With ωB97M-V//ωB97X-D3(BJ), we obtain for gaseous CH2ClI (name: chloroiodomethane) a cation relaxation energy (E_relaxed − E_neutral geometry) of -0.18 eV.
Calculations on an adsorbed layer of (CH3)3CN on Si-terminated Mo5Si3(110) (supercell area of 1.01 nm²) with optB88-vdW//rev-vdW-DF2 (remark: not checked against measurements; the surface itself rearranges; at best metastable in rev-vdW-DF2; a forced packing, past saturation) yield a ΔE_f per adsorbate at θ = 6.0 nm⁻² (ref. CH4(g), NH3(g), H2(g)) of 3.96 eV.
Calculations on GaN (P63mc) at a doping level of 2.7×10²¹ cm⁻³ (6.25% substitution of Ga by Be) (periodic neutral impurities, r2SCAN lattice of the undoped host, spin-orbit coupling neglected) with LAK on r2SCAN geometries (remark: not checked against measurements) yield an Ω_cell × rms hole–dopant matrix element M_kk′ for k and k′ 0.61 Å⁻¹ apart at 0.17 eV from the band edge of 20 eV Å³.
With LDA on r2SCAN geometries, we obtain for the (111) coherent twin boundary in AsGa (F-43m, #216) (rotational twin, 3% compressive strain normal to the plane, including the work against the corresponding constant stress) an electron potential-energy step across the fault, towards the cation face of -0.002 eV.
With HISS, we obtain for a Si dangling bond backed by two Si and one O near the SiO2/Si0.75Ge0.25(001) interface, with the Si0.75Ge0.25 strained to Si (within Si0.75Ge0.25, 0.8 Å from interface no. 2) (remark: one site in one model; shallow levels aren't counted) a q(E_F = E_VBM), Si0.75Ge0.25 of 1 e and a most stable defect charge when the Fermi energy is at the bottom of the Si0.75Ge0.25 conduction band of 0.00 e.
Calculations on the 180° domain wall on (10-10) in wurtzite MgS (the zigzag inversion boundary IDB*, at +3% biaxial strain across the polar axis) with HSE06 on r2SCAN+rVV10 geometries (remark: not checked against measurements; small changes of the gap are unreliable) yield a theoretical VBM–CBM gap (of a single domain, on the supercell's k-mesh) of 4.13 eV, a theoretical VBM–CBM gap (with the walls, on the supercell's k-mesh) of 4.10 eV, a VBM energy measured from the VBM of a single domain of 0.04 eV and a change in conduction band minimum from the single-domain value of 0.00 eV.
Calculations on CH3⁻ formation from OAc by gas-phase DEA with loss of neutral CO2 (parent molecule: the neutral radical of the acetato ligand) with CCSD(T)//ωB97X-D3(BJ) (remark: not checked against measurements) yield a thermodynamic threshold (T = 0 K) of -0.73 eV.
With DD-r2SCAN, we obtain for a substitutional Ni impurity at the Ge site in argutite (GeO2) (lowest-energy structure taken separately for each charge) (remark: the supercell may bias an open shell's anisotropy; not checked against measurements) an algebraically smallest eigenvalue of P_ij, the elastic dipole tensor, in the -1 charge state with E_F at the valence-band edge (positive if the crystal expands) of -0.2 eV, a middle eigenvalue of the elastic dipole tensor, charge state -1, E_F at the valence band maximum (positive for lattice expansion) of 0.1 eV and a most positive principal value of the elastic dipole tensor for charge state -1, Fermi level pinned at the VBM (positive for an expansive defect) of 9.7 eV.
Calculations on F in place of O at the head-to-tail 90° domain wall on (101) in tetragonal PbTiO3 (charge +1, defect at (0.5, 0.5, 0) of the non-polar parent's cell, one defect per 89 Å² of wall) with PBEsol on r2SCAN+rVV10 geometries (remark: not checked against measurements; a lower bound) yield a total barrier to moving the same area of domain wall with no defect present of 0.047 eV.
Calculations on an isolated neutral V–Cd atom pair (lowest electronic state found, head-on collision, vs. center-of-mass energy) with scalar-relativistic LDA (remark: not checked against measurements) yield a distance of closest approach r_0 at E = 1000 eV of 0.603 Å and a distance of closest approach r_0 at E = 3000 eV of 0.4191 Å.
With r²SCAN, we obtain for an O atom (bonded to 2 In, 1 Ga and 1 Zn; 3.12 Å from the defect) at an O vacancy holding two H (charge 0; as two H on metals; the missing O was bonded to 3 In and 1 Zn; nearest metals In at 1.9 Å, In at 2.5 Å, In at 2.5 Å, Zn at 2.6 Å and In at 3.6 Å) in a-In–Ga–Zn–O with cation ratio In:Ga:Zn = 5:1:3 (remark: such values missed their lab check; a learned potential made the glass; the sign means little, as η is near 1) a ¹⁷O QCC (C_Q) of 1.32 MHz and an electric-field-gradient (EFG) asymmetry η of 0.94.
With r2SCAN+rVV10, we obtain for XeF2/H/Si0.5Ge0.5(100)-(2×1) with 1 ML H, i.e. one H per surface dimer atom (intact molecule, surface coverage 0.82 nm^-2) (remark: one random arrangement of the alloy; at best metastable, as a reacted form is lower in r2SCAN+rVV10) a shortest nonbonded F···Ge distance between adsorbate F and surface Ge of 3.06 Å and a largest Δr(Xe–F) upon adsorption of 0.024 Å.
Calculations on the gas-phase dissociative ionization e⁻ + TaF4(NHMe) → TaF3(NHMe)⁺ + F + 2 e⁻ with PBE0-D3(BJ)//ωB97X-D3(BJ) (remark: not checked against measurements) yield a thermodynamic threshold (T = 0 K) of 12.59 eV.
Calculations on a surface Si atom (bonded to 3 Si, and to Ru of the adsorbate; 1.4 Å below the adsorbate-free surface's top heavy atom) beside reacted RuO4 (split into O2Ru (on Si) and 2 × O (on Si)) on H-terminated Si(100)-(2×1) (one H per dimer atom) (adsorbate coverage of 0.85 per nm²) with r2SCAN+rVV10 (remark: other products may be lower) yield a min. Si-Si bond distance of 2.28 Å, a maximum bond distance r_max(Si–Si) of 2.37 Å and a Si(surface)-Ru(adsorbate) bond distance of 2.30 Å.
With r2SCAN+rVV10, we obtain for carbon substituting for nitrogen at the 180-degree domain wall on (21-30) in wurtzite AlN (kinked IDB* (one kink per 2½ cells) advancing by kink motion, +4% biaxial strain in the plane normal to the polar axis, defect charge -1, wall area per defect 83 Å²) (remark: not checked against measurements) a total barrier to moving the same area of domain wall with no defect present of 0.665 eV.
Calculations on tetrakis(dimethylamido)molybdenum adsorbed on β-phase Si3N4(0001) covered by 6.0 OH and 6.0 NH per nm² (surface cell area 1.50 nm²) with transition-state theory on optB88-vdW//r2SCAN+rVV10 (remark: not checked against measurements; the slab has a lower form) yield an activation energy of non-dissociative desorption at 250 °C (Arrhenius) of 0.97 eV, a base-10 logarithm of the rate constant for desorption of the intact molecule in s⁻¹ at 150 °C of 6.2, a base-10 logarithm of the rate constant for desorption of the intact molecule in s⁻¹ at 250 °C of 8.5, a base-10 logarithm of the rate constant for desorption of the intact molecule in s⁻¹ at 350 °C of 10.0 and a base-10 logarithm of the rate constant for desorption of the intact molecule in s⁻¹ at 450 °C of 11.0.
With rev-vdW-DF2, we obtain for CH2CH adsorbed on Al/Ni-terminated NiAl(110) precovered with 6.4 Al(CH3) per nm² (0.94 nm² cell) (remark: the layer rearranges into a higher form than its reference, and a lower one may exist) a net charge of the adsorbed species by Bader analysis of -0.96 e, a work function shift upon adsorption of -0.03 eV and a highest-frequency harmonic mode of the adsorbate of 3018 cm-1.
Calculations on SSn3Zr5 (P6_3/mcm, #193) (DFT-r2SCAN optimised crystal structure) with LAK + Boltzmann transport with a constant mean free path (remark: not checked against measurements) yield a three-axis-averaged transverse orbital Δρ/ρ(0) at Bℓ = 100 T nm (ℓ the mean free path) of 2.9 %, a three-axis-averaged transverse orbital Δρ/ρ(0) at Bℓ = 1000 T nm (ℓ the mean free path) of 61 %, a longitudinal orbital magnetoresistance Δρ/ρ at Bℓ = 100 T nm, averaged over three axes of 1.6 % and a longitudinal orbital magnetoresistance Δρ/ρ at Bℓ = 1000 T nm, averaged over three axes of 28 %.
Calculations on the Σ7(321)[-111] symmetric tilt GB of CsCl-type RuAl with S replacing Al (segregant areal density 1.0 nm^-2) with r2SCAN + Landauer transport (remark: this method missed its lab check on pure metals' clean boundaries; may not be converged) yield a solute-induced increase in specific grain boundary resistance of -0.090 fΩ m², an AR of 1.03 fΩ m², a mean reflection coefficient for electrons of 58.4 % and a conductance per area from the Landauer formula of 0.5682 ×10¹⁵ S/m².
With B3LYP-D4/C-PCM, we obtain for the third transition state in the aqueous cleavage of the Ge-O bond of Ge(OH)3-OSiH3 (a cluster model of SiGe's oxide) by two HF (3 further explicit waters, etchant at 1 mol/L, its parts already together, associative path; at this point: Ge-F forms and H transfer) a r(Ge–O_leaving) of 1.811 Å, an unsigned wavenumber of the imaginary mode of 142 cm-1, a length of the partially formed Ge-F bond of 2.312 Å and an angle θ between the incipient bond and the bond to the leaving group (LG) of 81 degrees.
With PBE0-D3(BJ)//ωB97X-D3(BJ), we obtain for the gas-phase reaction MoCl5 + B(OH)(OSiH3)2 → Mo(OB(OSiH3)2)Cl4 + HCl (second reactant: a molecular model of boron's hydroxyl; surface modeled: silica) (remark: not checked against measurements) an enthalpy of reaction at 298 K of -9.3 kJ mol⁻¹.
With ωB97M-V/SMD//B3LYP-D4 with 12 explicit outer waters, we obtain for the dissociation C2H7NO ⇌ C2H6NO⁻ + H⁺ in water (ligand, in any protonation state: ethanolamine) (remark: the method's mean absolute error on like measurements is 1.1 log units) a negative base-10 logarithm of the acid dissociation constant at 25 °C of 13.8 and a ΔG° of reaction at 25 °C of 78.9 kJ mol⁻¹.
With r2SCAN+rVV10, we obtain for tetragonal (P42/nmc) Hf0.25Zr0.75O2 with Ce on 3.12% of the cation sites (stress-free, one quasi-random Zr24Hf7CeO64 cell) an effective coordination of O atoms of 3.3 and a mean interatomic distance from O to its bonded neighbors of 2.157 Å.
Calculations on gaseous SnF4(PMe3)⁻ (doublet, anion of: tetrafluoro(trimethylphosphine)tin) with ωB97X-D3(BJ) yield a Hirshfeld charge of the tin atom of 0.39 e, a lowest net atomic charge on F from Hirshfeld population analysis of -0.39 e, a highest q_Hirshfeld among the F atoms of -0.34 e, a Hirshfeld charge on the trimethylphosphine ligand of 0.11 e, a Sn Hirshfeld spin population of 0.58 and a min. Hirshfeld spin on one F atom of 0.01.
With GGA-PBEsol, we obtain for perovskite BaTiO3 with 4 Sn for Ti in 8 formula units (one quasi-random cell, stress-free, space group Cc, pseudocubic axes a ≤ b ≤ c, single domain at 0 K and fixed strain) (remark: the same calculation in r2SCAN+rVV10 missed its lab check; the cell is polar, so this may be a frozen ferroelectric's response) an average static permittivity ⟨ε_s⟩ of 31.2, a static dielectric constant ε_0 in the a direction of 32.6, a static permittivity in the b direction of 30.5 and a c-axis static dielectric constant of 30.5.
With ωB97M-V//r2SCAN+rVV10, we obtain for the reaction O-H* + Zr(NMe2)4 → O-Zr(NMe2)3* + HNMe2 (first ligand exchange) on hydroxylated α-cristobalite SiO2(101) with 4.9 single silanols per nm² (1.63 nm² supercell) (remark: r2SCAN+rVV10 missed its lab check on barriers; no saddle was found; the barrier from the intact adsorbed state is unknown) a ΔE‡_overall, largest rise from any state to a subsequent one, desorption step included of 1.00 eV.
Calculations on GaN (P63mc) with Se on 6.25% of the N sites (2.7×10²¹ cm⁻³) (periodic array of neutral dopants, at the undoped r2SCAN lattice, no spin-orbit coupling) with LAK on r2SCAN geometries (remark: not checked against measurements; its carriers are neither clearly free nor bound; the conduction band edge is ill-defined) yield an energy of the lowest split conduction-band-edge level in the doped crystal relative to the undoped edge of -0.539 eV, an unfolding weight of the lowest-energy CBM sublevel of 62 %, an energy shift on doping of the second-lowest component of the split conduction band minimum of 0.993 eV and an unfolded spectral weight of the second-lowest component of the split conduction band minimum of 29 %.
Calculations on a C dangling bond (backed by three C, a C on a Si site of the top layer) with P in place of the C near the interface of SiO2 on the polar faces of 4H-SiC (model 4) (interface 1 (SiO2 on the silicon face, (0001), of 4H-SiC), 1.1 Å into the 4H-SiC) with HISS (remark: one site in one model; shallow levels aren't counted) yield an equilibrium defect charge at E_F − E_V = 0, referenced to the 4H-SiC valence band of 1 e and an equilibrium charge state at E_F = E_C in 4H-SiC of 0.00 e.
Calculations on AgLi2Sn (F-43m, #216) with r²SCAN (remark: not checked against measurements) yield a ballistic conductance per unit area across the (001) plane of 0.613 ×10¹⁵ S/m², a ballistic conductance per unit area across the (110) plane of 0.611 ×10¹⁵ S/m², a ballistic conductance per unit area across the (111) plane of 0.625 ×10¹⁵ S/m² and a ballistic conductance per area, mean over all planes of 0.616 ×10¹⁵ S/m².
With optB88-vdW//rev-vdW-DF2, we obtain for IrH(PF3)4 adsorbed on Si-terminated IrSi(011) (axes b < a < c) precovered with 5.1 Cl per nm² (supercell area of 1.57 nm²) (remark: the same calculation in rev-vdW-DF2 missed its lab check on clean surfaces) a surface binding energy of the adsorbate, E_b (negative if bound) of -0.61 eV.
Calculations on the reaction pyrrole → C4H4N* + H* (by C-H scission) on W (110), bare (surface cell area 1.13 nm²) with r2SCAN+rVV10 (remark: this method missed its lab check on barriers) yield an E_a from the adsorbed state of 0.87 eV and an energy of the transition state with respect to the separated reactants of -1.87 eV.
With ωB97M-V/SMD//B3LYP-D4 with no outer waters, we obtain for aqueous [Cu(C6H4O2)(OH)(H2O)]⁻ (square planar, doublet, ligand bound by 2 phenolic O; ligand, in any protonation state: catecholate) a q_IAO(Cu) of 1.38 e, an intrinsic atomic orbital charge on the catecholate ligand of -1.65 e, an intrinsic atomic orbital (IAO) charge of the aqua ligand of 0.08 e, an IAO charge on the hydroxide ligand of -0.81 e, an IAO charge on the most positive H of 0.434 e and a spin population on Cu of 0.70.